First-principles data

According to r²SCAN+rVV10, a rutile TiO2/HfO2 (100) superlattice (7 and 1 cation planes in turn, stress-free, space group P2/m, the ideal rutile cell's axes) (remark: this method missed its lab check; the rutile cell can't hold a distortion that may lower it; functionals disagree on whether it's polar; undoped rutile TiO2 comes out much too soft) has an ω_soft (E ∥ a) of 121 cm-1, a polar soft-mode frequency ωSM along b of 120 cm-1, a soft-mode frequency (E ∥ c) of 22 cm-1, an a-axis soft-mode contribution normalized to the a-axis ionic dielectric constant of 0.16, a soft-mode share of the b-axis lattice permittivity of 0.78 and a c-axis soft-mode contribution normalized to the c-axis ionic dielectric constant of 0.90.
At the PBEsol level, rutile TiO2 codoped with 2 Al_Ti and 1 Mo_Ti per 16 f.u. (lowest arrangement found, stress-free, space group Cm, the ideal rutile cell's axes a ≤ b) (remark: the same calculation in r2SCAN+rVV10 missed its lab check; functionals disagree on whether it's polar; the cell is polar, so this may be a frozen ferroelectric's response; undoped rutile TiO2 comes out much too soft) shows an ω_soft (E ∥ a) of 80 cm-1, a polar soft-mode frequency ωSM along b of 80 cm-1, a soft-mode frequency (E ∥ c) of 66 cm-1, an a-axis soft-mode contribution normalized to the a-axis ionic dielectric constant of 0.13, a soft-mode share of the b-axis lattice permittivity of 0.13 and a c-axis soft-mode contribution normalized to the c-axis ionic dielectric constant of 0.45.
According to r²SCAN+rVV10, the Sr4Hf3O10 member of the Ruddlesden-Popper homologous series ((001) film at +2% biaxial strain, space group P21/c, the ideal Ruddlesden-Popper cell's axes a ≤ b) (remark: this method missed its lab check; the Ruddlesden-Popper cell can't hold tilts that may lower it; r2SCAN+rVV10 missed a lab check of how strain shifts anatase's soft mode) has an ω_soft (E ∥ a) of 43 cm-1, a polar soft-mode frequency ωSM along b of 43 cm-1, a soft-mode frequency (E ∥ c) of 141 cm-1, an a-axis soft-mode contribution normalized to the a-axis ionic dielectric constant of 0.15, a soft-mode share of the b-axis lattice permittivity of 0.15 and a c-axis soft-mode contribution normalized to the c-axis ionic dielectric constant of 0.12.
At the LDA level, CaHfO3 in its perovskite form ((001) film at 0% biaxial strain, space group P21/m, pseudocubic axes a ≤ b) (remark: the same calculation in r2SCAN+rVV10 missed its lab check; functionals give different space groups; r2SCAN+rVV10 missed a lab check of how strain shifts anatase's soft mode) shows an ω_soft (E ∥ a) of 87 cm-1, a polar soft-mode frequency ωSM along b of 185 cm-1, an a-axis soft-mode contribution normalized to the a-axis ionic dielectric constant of 0.29 and a soft-mode share of the b-axis lattice permittivity of 0.26.
According to LDA, perovskite SrHfO3 with 2 Gd substituting for Sr and 1 Sr vacancy per 8 formula units (lowest arrangement found, stress-free, space group Pm, pseudocubic axes a ≤ b ≤ c) (remark: the same calculation in r2SCAN+rVV10 missed its lab check) has an ω_soft (E ∥ a) of 87 cm-1, a polar soft-mode frequency ωSM along b of 133 cm-1, a soft-mode frequency (E ∥ c) of 267 cm-1, an a-axis soft-mode contribution normalized to the a-axis ionic dielectric constant of 0.18, a soft-mode share of the b-axis lattice permittivity of 0.10 and a c-axis soft-mode contribution normalized to the c-axis ionic dielectric constant of 0.19.
According to LDA, perovskite SrTiO3 with 2 Na for Sr and 2 Nb for Ti in 8 formula units (one quasi-random cell, stress-free, space group Cm, pseudocubic axes a ≤ b ≤ c) (remark: the same calculation in r2SCAN+rVV10 missed its lab check; functionals give different space groups; the cell is polar, so this may be a frozen ferroelectric's response; omits the quantum motion that keeps real SrTiO3 non-polar) has an ω_soft (E ∥ a) of 87 cm-1, a polar soft-mode frequency ωSM along b of 33 cm-1, a soft-mode frequency (E ∥ c) of 33 cm-1, an a-axis soft-mode contribution normalized to the a-axis ionic dielectric constant of 0.27, a soft-mode share of the b-axis lattice permittivity of 0.21 and a c-axis soft-mode contribution normalized to the c-axis ionic dielectric constant of 0.21.
At the LDA level, perovskite-phase BaTiO3 with Ce occupying 1 of the Ti sites in 8 formula units (stress-free, space group R3m, pseudocubic axes a ≤ b ≤ c) (remark: the same calculation in r2SCAN+rVV10 missed its lab check; the cell is polar, so this may be a frozen ferroelectric's response) shows an ω_soft (E ∥ a) of 156 cm-1, a polar soft-mode frequency ωSM along b of 156 cm-1, a soft-mode frequency (E ∥ c) of 156 cm-1, an a-axis soft-mode contribution normalized to the a-axis ionic dielectric constant of 0.27, a soft-mode share of the b-axis lattice permittivity of 0.27 and a c-axis soft-mode contribution normalized to the c-axis ionic dielectric constant of 0.27.
According to LDA, perovskite BaTiO3:Sr,Hf (2 Sr_Ba + 2 Hf_Ti per 8 f.u.) (one quasi-random cell, stress-free, space group Cm, pseudocubic axes a ≤ b ≤ c) (remark: the same calculation in r2SCAN+rVV10 missed its lab check; the cell is polar, so this may be a frozen ferroelectric's response) has an ω_soft (E ∥ a) of 180 cm-1, a polar soft-mode frequency ωSM along b of 180 cm-1, a soft-mode frequency (E ∥ c) of 154 cm-1, an a-axis soft-mode contribution normalized to the a-axis ionic dielectric constant of 0.21, a soft-mode share of the b-axis lattice permittivity of 0.21 and a c-axis soft-mode contribution normalized to the c-axis ionic dielectric constant of 0.34.
At the r²SCAN+rVV10 level, perovskite SrHfO3:In,F (1 In_Hf + 1 F_O per 8 f.u.) (lowest arrangement found, stress-free, space group P1, pseudocubic axes a ≤ b ≤ c) (remark: this method missed its lab check) shows an ω_soft (E ∥ a) of 136 cm-1, a polar soft-mode frequency ωSM along b of 136 cm-1, a soft-mode frequency (E ∥ c) of 131 cm-1, an a-axis soft-mode contribution normalized to the a-axis ionic dielectric constant of 0.11, a soft-mode share of the b-axis lattice permittivity of 0.11 and a c-axis soft-mode contribution normalized to the c-axis ionic dielectric constant of 0.14.
At the PBEsol level, rutile TiO2 with 1 Ti replaced by Lu and 1 O by F in a supercell of 16 formula units (lowest arrangement found, stress-free, space group Cm, the ideal rutile cell's axes a ≤ b) (remark: the same calculation in r2SCAN+rVV10 missed its lab check; the rutile cell can't hold a distortion that may lower it; the cell is polar, so this may be a frozen ferroelectric's response; undoped rutile TiO2 comes out much too soft) shows an ω_soft (E ∥ a) of 30 cm-1, a polar soft-mode frequency ωSM along b of 30 cm-1, a soft-mode frequency (E ∥ c) of 22 cm-1, an a-axis soft-mode contribution normalized to the a-axis ionic dielectric constant of 0.15, a soft-mode share of the b-axis lattice permittivity of 0.15 and a c-axis soft-mode contribution normalized to the c-axis ionic dielectric constant of 0.88.
According to PBEsol, rutile-type TiO2 with 4 substitutional V and 1 vacancy, both on the Ti sublattice, per 12 formula units (lowest arrangement found, stress-free, space group P1, the ideal rutile cell's axes a ≤ b) (remark: the same calculation in r2SCAN+rVV10 missed its lab check; the cell is polar, so this may be a frozen ferroelectric's response; undoped rutile TiO2 comes out much too soft) has an ω_soft (E ∥ a) of 64 cm-1, a polar soft-mode frequency ωSM along b of 64 cm-1, a soft-mode frequency (E ∥ c) of 71 cm-1, an a-axis soft-mode contribution normalized to the a-axis ionic dielectric constant of 0.16, a soft-mode share of the b-axis lattice permittivity of 0.27 and a c-axis soft-mode contribution normalized to the c-axis ionic dielectric constant of 0.14.
At the LDA level, rock-salt MgO with 2 B in place of Mg and 1 vacant Mg site in a 16 f.u. cell (lowest arrangement found, stress-free, space group Fmm2, pseudocubic axes a ≤ b ≤ c) (remark: the same calculation in r2SCAN+rVV10 missed its lab check) shows an ω_soft (E ∥ a) of 468 cm-1, a polar soft-mode frequency ωSM along b of 468 cm-1, a soft-mode frequency (E ∥ c) of 200 cm-1, an a-axis soft-mode contribution normalized to the a-axis ionic dielectric constant of 0.10, a soft-mode share of the b-axis lattice permittivity of 0.10 and a c-axis soft-mode contribution normalized to the c-axis ionic dielectric constant of 0.40.
According to PBEsol, a (001) superlattice of rock-salt MgO and ZnO (1 and 1 cation planes in turn, stress-free, space group P4/mmm, pseudocubic axes a ≤ b) (remark: the same calculation in r2SCAN+rVV10 missed its lab check) has an ω_soft (E ∥ a) of 183 cm-1, a polar soft-mode frequency ωSM along b of 183 cm-1, a soft-mode frequency (E ∥ c) of 247 cm-1, an a-axis soft-mode contribution normalized to the a-axis ionic dielectric constant of 0.21, a soft-mode share of the b-axis lattice permittivity of 0.21 and a c-axis soft-mode contribution normalized to the c-axis ionic dielectric constant of 0.55.
At the LDA level, the Ca5Ti4O13 member of the Ruddlesden-Popper homologous series (stress-free, space group Cmc21, the ideal Ruddlesden-Popper cell's axes a ≤ b) (remark: the same calculation in r2SCAN+rVV10 missed its lab check; the cell is polar, so this may be a frozen ferroelectric's response) shows an ω_soft (E ∥ a) of 82 cm-1, a polar soft-mode frequency ωSM along b of 82 cm-1, a soft-mode frequency (E ∥ c) of 214 cm-1, an a-axis soft-mode contribution normalized to the a-axis ionic dielectric constant of 0.10, a soft-mode share of the b-axis lattice permittivity of 0.10 and a c-axis soft-mode contribution normalized to the c-axis ionic dielectric constant of 0.13.
At the LDA level, rutile TiO2 codoped with 2 Y_Ti and 1 W_Ti per 16 f.u. (lowest arrangement found, stress-free, space group P1, the ideal rutile cell's axes a ≤ b) (remark: the same calculation in r2SCAN+rVV10 missed its lab check; the rutile cell can't hold a distortion that may lower it; the cell is polar, so this may be a frozen ferroelectric's response; undoped rutile TiO2 comes out much too soft) shows an ω_soft (E ∥ a) of 51 cm-1, a polar soft-mode frequency ωSM along b of 97 cm-1, a soft-mode frequency (E ∥ c) of 58 cm-1, an a-axis soft-mode contribution normalized to the a-axis ionic dielectric constant of 0.11, a soft-mode share of the b-axis lattice permittivity of 0.28 and a c-axis soft-mode contribution normalized to the c-axis ionic dielectric constant of 0.31.